Simulation summary

We ran PBE on rhombohedral lanthanum aluminum oxide (remark: doubtful: it includes the strain energy of another functional's geometry) and found that its formation energy per atom is -3.3 eV/atom. Experiment gives it a formation enthalpy of -3588 kJ/mol for La2Al2O6, or -3.7185 eV/atom (298 K).
When rhombohedral Mg₂GeZn₂O₅ (R3m) is calculated with PBE, the formation energy per atom is -1.7 eV/atom.
We ran PBE on orthorhombic AlIn₄Sb₅ (Imm2) and found that its formation energy per atom is -0.1 eV/atom.
When trigonal AlGaCu₂O₄ (P3̄m1) is calculated with PBE, the formation energy per atom is -1.7 eV/atom.
When cubic Al₄CdMgO₈ (F4̄3m) is calculated with PBEsol, the formation energy per atom is -2.8 eV/atom.
We ran PBEsol on tetragonal Hf₂ZrBa₃O₉ (P4/mmm) (remark: doubtful) and found that its formation energy per atom is -3.4 eV/atom.
We ran r2SCAN on monoclinic InCuAg (Cm) and found that its formation energy per atom is 0.0 eV/atom.
When trigonal Zr₂S₃Se (P3m1) is calculated with SevenNet-0 (machine-learned potential) (remark: doubtful: it includes the strain energy of another functional's geometry), the formation energy per atom is -1.3 eV/atom.
We ran PBE on tetragonal Si₂CGe (P4̄m2) (remark: doubtful: it includes the strain energy of another functional's geometry) and found that its formation energy per atom is 0.3 eV/atom.
We ran PBEsol on monoclinic InScGa₂N₄ (P2/m) and found that its formation energy per atom is -0.5 eV/atom.
We ran PET-OMat-S (machine-learned potential) on rhombohedral Al₃AsS₃ (R3m) and found that its formation energy per atom is -0.1 eV/atom.
We ran r2SCAN on trigonal Ga₂BiN₃ (P3m1) and found that its formation energy per atom is 0.0 eV/atom.
We ran r2SCAN on orthorhombic ZrSi₂O₆ (C222) (remark: doubtful: it includes the strain energy of another functional's geometry) and found that its formation energy per atom is -3.2 eV/atom.
We ran PBEsol on stannite-type copper manganese tin selenide and found that its formation energy per atom is -0.3 eV/atom.
We ran PBE on hexagonal Mn₃Cr₅Nb₂Zr₂ (P6₃/mmc) and found that its formation energy per atom is -0.1 eV/atom.
When tetragonal Co₆MoW (P4/mmm) is calculated with PET-OMat-S (machine-learned potential), the formation energy per atom is 0.0 eV/atom.
We ran SevenNet-0 (machine-learned potential) on Cd2HgZnS4 (P3m1) and found that its formation energy per atom is -0.5 eV/atom.
When ZrHfN2 (P4/mmm) is calculated with PBEsol, the formation energy per atom is -2.0 eV/atom.
We ran MACE-MPA-0 (machine-learned potential) on trigonal Sc₂GaInN₄ (P3m1) (P3m1 configuration, 10% heteroatomic pairs) and found that its formation energy per atom is -0.9 eV/atom.
When InAl3NAs3 (Cm) is calculated with PBE, the formation energy per atom is -0.3 eV/atom.
We ran r2SCAN on tetragonal Ca₂SO (P4/mmm) (remark: doubtful: it includes the strain energy of another functional's geometry) and found that its formation energy per atom is -2.5 eV/atom.
We ran LDA on trigonal ZrGe₂SiO₈ (P3m1) (remark: doubtful: it includes the strain energy of another functional's geometry) and found that its formation energy per atom is -2.5 eV/atom.
We ran PBEsol on trigonal Cd₃BeS₂Se₂ (P3m1) and found that its formation energy per atom is -0.6 eV/atom.
When Zr4GeAs7 (Pm) is calculated with PBEsol, the formation energy per atom is -0.9 eV/atom.
We ran r2SCAN on orthorhombic Cr₃LiO₈ (Pnnm) (remark: not the ground state) and found that its formation energy per atom is -2.0 eV/atom.
When tetragonal ZrSi₄C₅ (I4̄) is calculated with PBE (remark: doubtful: it includes the strain energy of another functional's geometry), the formation energy per atom is -0.1 eV/atom.
When Pb2BiTaO6 (Pmm2) is calculated with LDA (remark: doubtful: it includes the strain energy of another functional's geometry), the formation energy per atom is -1.9 eV/atom.
When KAlGeO4 (P31c) is calculated with r2SCAN, the formation energy per atom is -2.5 eV/atom.
We ran PBE on cubic HfMg₄SiO₈ (F4̄3m) and found that its formation energy per atom is -2.9 eV/atom.
We ran r2SCAN on GeBiSbTe4 (Cm) (remark: doubtful: it includes the strain energy of another functional's geometry) and found that its formation energy per atom is -0.1 eV/atom.
We ran TPSS on trigonal MoTaCN (P3m1) (remark: doubtful: it includes the strain energy of another functional's geometry) and found that its formation energy per atom is -0.5 eV/atom.
When a sheet of BiTeCl is calculated with PBE, the formation energy per atom is -0.4 eV/atom.